Simulation summary

HSE06 hybrid DFT predicts that LiCu<sub>4</sub>Mg<sub>9</sub>BeAl<sub>5</sub>Te<sub>20</sub> (space group P1, #1) has a calculated bandgap of 2.7 eV.
r2SCAN+U predicts that O3-potassium chromite has a magnetic moment of 0.0 Bohr magnetons per atom.
r2SCAN meta-GGA predicts that BiAl(AsO3)(BO3) (space group P2_1, no. 4) has a modulus of rigidity (G) of 18 GPa and a Young's modulus E of 42 GPa.
r2SCAN+rVV10 predicts that Al<sub>2</sub>SeS<sub>2</sub> (space group Cc, #9) has a compression modulus of 39 GPa.
HSE06 hybrid DFT predicts that Ag2CdSnTe3S (space group Cm) has a calculated bandgap of 0.7 eV.
HSE06 hybrid DFT predicts that ZnWO4 (space group F-43m) has a calculated bandgap of 6.7 eV.
r2SCAN+rVV10 gives Cu16Cd7InCmSn7Te24S8 (space group P1) an enthalpy of formation of -0.3 eV atom⁻¹.
r2SCAN+rVV10 predicts that Ba<sub>2</sub>PdH<sub>4</sub> (space group P2<sub>1</sub>/m, #11) has an enthalpy of formation of -0.6 eV atom⁻¹.
r2SCAN+U gives RbNiO<sub>2</sub> (space group I-42d, #122) an enthalpy of formation of -1.2 eV atom⁻¹.
HSE06 hybrid DFT gives Ca<sub>4</sub>Ga<sub>6</sub>O<sub>13</sub> (space group I-43m, #217) a volume of 16 Å³/atom.
r2SCAN meta-GGA predicts that Ir<sub>8</sub>Pd<sub>3</sub>Hg<sub>3</sub>CdGa<sub>3</sub>Al<sub>6</sub> (space group Pmm2, #25) has an enthalpy of formation of -0.7 eV atom⁻¹.
r2SCAN+rVV10 gives In<sub>3</sub>Se<sub>2</sub>S (space group Pnnm, #58) a magnetic moment of 0.0 Bohr magnetons per atom.
r2SCAN meta-GGA predicts that PuMg<sub>7</sub>B<sub>16</sub> (space group P6/mmm, #191) has a crystallographic density D<sub>x</sub> of 4.08 g cm⁻³, an energy relative to the most stable decomposition products of 65 meV per atom, an energy of cohesion of 4.96 eV atom⁻¹ and a density of states at the Fermi energy of 0.22 per eV per atom.
DFT (PBEsol) predicts that VW (210) (space group Fd-3m, #227) has an E<sub>surf</sub> of 3.6 J m-2.
r2SCAN meta-GGA predicts that CuTiRuO<sub>6</sub> (space group Pna2<sub>1</sub>, #33) has a crystallographic density D<sub>x</sub> of 5.61 g cm⁻³, an energy relative to the most stable decomposition products of 51 meV per atom and an energy of cohesion of 5.19 eV atom⁻¹.
r2SCAN meta-GGA predicts that Cs<sub>11</sub>Be<sub>3</sub>Ge<sub>4</sub>F<sub>13</sub> (space group R3, #146) has a magnetic moment of 0.0 Bohr magnetons per atom.
r2SCAN meta-GGA predicts that LaY<sub>3</sub>Hf<sub>2</sub>Ta<sub>2</sub>N<sub>10</sub> (space group Pm, #6) has a modulus of rigidity (G) of 109 GPa and a Young's modulus E of 272 GPa.
r2SCAN+rVV10 predicts that ScGaS<sub>3</sub> (space group R3m, #160) has a volume of 21 Å³/atom.
HSE06 hybrid DFT predicts that Ba<sub>8</sub>Al<sub>12</sub>O<sub>25</sub> (space group P-43m, #215) has an enthalpy of formation of -3.1 eV atom⁻¹.
r2SCAN meta-GGA predicts that SnGe<sub>2</sub> (10-12) (space group P-3m1, #164) (remark: perhaps lowered by a distortion) has an E<sub>surf</sub> of 0.8 J m-2.
HSE06 hybrid DFT gives NbO(AsO<sub>4</sub>) (space group Cc, #9) a calculated smallest valence-to-conduction band separation at the same k-point of 5.06 eV.
r2SCAN meta-GGA predicts that Y<sub>3</sub>Au<sub>3</sub>Sb<sub>4</sub> (space group I-43d, #220) has an enthalpy of formation of -0.9 eV atom⁻¹.
rev-vdW-DF2 predicts that ZnIn3Te5 (space group P3m1) has a magnetic moment of 0.0 Bohr magnetons per atom.
HSE06 hybrid DFT gives Li<sub>2</sub>Ba<sub>4</sub>Si<sub>4</sub>O<sub>12</sub>Te (space group I-42m, #121) a calculated bandgap of 3.9 eV.
r2SCAN meta-GGA gives MnFe<sub>4</sub>Ga (011) (space group P-1, #2) an E<sub>surf</sub> of 2.2 J m-2.
HSE06 hybrid DFT gives vanadium(II) phosphate (space group P2<sub>1</sub>/c, #14) a magnetic moment of 0.0 Bohr magnetons per atom.
G0W0@r2SCAN, with the vacuum from r2SCAN predicts that Tl<sub>2</sub>Si<sub>4</sub>O<sub>9</sub> (10-10) (space group P6<sub>3</sub>/m, #176) has an ionisation energy of the most stable surface (G₀W₀) of 7.65 eV and an EA (G0W0, most stable surface) of 1.93 eV.
r2SCAN+rVV10 gives AlIrI<sub>2</sub>Br<sub>4</sub> (space group C2/c, #15) a magnetic moment of 0.0 Bohr magnetons per atom.
BEEF-vdW, on RPBE's structures predicts that the (010) surface of Nb6Si5 (space group Ccce) (slab: large) has a ΔE<sub>ads</sub> of H* (DFT, BEEF-vdW) of -0.27 eV.
r2SCAN meta-GGA predicts that Ra2LaSbO6 (space group Fm-3m) has a magnetic moment of 0.0 Bohr magnetons per atom.
r2SCAN meta-GGA gives Zn3B7As2N7 (space group P3) an enthalpy of formation of -1.0 eV atom⁻¹.
r2SCANh gives NaCaMnV<sub>2</sub>(PO<sub>4</sub>)<sub>3</sub> (space group C2/c, #15) a calculated bandgap of 2.8 eV.